Calculated properties

- monolayer PbI2 stacked on monolayer TiNBr: HSE06 with a spin-orbit shift theoretical energy gap of TiNBr 1.597 eV, theoretical energy gap of PbI2 2.450 eV
- BiTeBr on In2Se3-tet: HSE06 with a spin-orbit shift (remark: unreliable, as it has next to no gap) theoretical energy gap of In2Se3-tet 1.504 eV, theoretical energy gap of BiTeBr 1.226 eV
- SnS2 on Bi2Te2Se: HSE06 with a spin-orbit shift theoretical energy gap of Bi2Te2Se 0.506 eV, theoretical energy gap of SnS2 2.457 eV
- monolayer GaSe stacked on monolayer GeBi2Te4: HSE06 with a spin-orbit shift theoretical energy gap of GeBi2Te4 0.532 eV, theoretical energy gap of GaSe 2.983 eV
- monolayer PbFI stacked on monolayer MoTe2: HSE06 with a spin-orbit shift theoretical energy gap of MoTe2 1.367 eV, theoretical energy gap of PbFI 2.692 eV
- monolayer BiITe stacked on monolayer GaS: HSE06 with a spin-orbit shift theoretical energy gap of GaS 3.297 eV, theoretical energy gap of BiITe 0.974 eV
- monolayer WSe2 stacked on monolayer BiTeI: HSE06 with a spin-orbit shift (remark: unreliable, as it has next to no gap) theoretical energy gap of BiTeI 0.974 eV, theoretical energy gap of WSe2 1.720 eV
- monolayer Bi2Te2Se stacked on monolayer GaS: HSE06 with a spin-orbit shift theoretical energy gap of GaS 3.297 eV, theoretical energy gap of Bi2Te2Se 0.506 eV
- monolayer Bi2Te3 stacked on monolayer SnS2: HSE06 with a spin-orbit shift theoretical energy gap of SnS2 2.457 eV, theoretical energy gap of Bi2Te3 0.439 eV
- monolayer SnS stacked on monolayer BiI3: HSE06 with a spin-orbit shift theoretical energy gap of BiI3 2.035 eV, theoretical energy gap of SnS 2.126 eV
- monolayer MgAl2S4 stacked on monolayer BiBrTe: HSE06 with a spin-orbit shift theoretical energy gap of BiBrTe 1.226 eV, theoretical energy gap of MgAl2S4 3.018 eV
- monolayer SnS stacked on monolayer PbBi2Te4: HSE06 with a spin-orbit shift (remark: unreliable, as it has next to no gap) theoretical energy gap of PbBi2Te4 0.449 eV, theoretical energy gap of SnS 2.126 eV
- monolayer BiTeI stacked on monolayer MoS2: HSE06 with a spin-orbit shift theoretical energy gap of MoS2 2.074 eV, theoretical energy gap of BiTeI 0.974 eV
- monolayer MoSe2 stacked on monolayer Bi2Te3: HSE06 with a spin-orbit shift theoretical energy gap of Bi2Te3 0.439 eV, theoretical energy gap of MoSe2 1.795 eV
- monolayer PtS2 stacked on monolayer BiBrTe: HSE06 with a spin-orbit shift theoretical energy gap of BiBrTe 1.226 eV, theoretical energy gap of PtS2 2.621 eV
- monolayer Bi2Te2S stacked on monolayer MoO3: HSE06 with a spin-orbit shift (remark: unreliable, as it has next to no gap) theoretical energy gap of MoO3 3.037 eV, theoretical energy gap of Bi2Te2S 0.576 eV